First-principles data

Calculations on Co2Al3 (R-3m) with r2SCAN+rVV10 yield a mean density of states in a window of roughly ±0.2 eV centred on EF of 0.592 states/eV per atom, a spin polarization near the Fermi level of -48.72 % and a maximum site-projected spin moment of 1.094 μ_B. With DFT (PBEsol), we obtain for a (100)-oriented film of AuIn₃ (about 10 Å thick, with Cu for the outermost In) (remark: doubtful: the cells may differ in a second way, such as a distortion that only some of them made, so their differences needn't come from the stated change) a minimum distance d_min from a substitution site to any atom in the rest of the slab of 2.573 Å.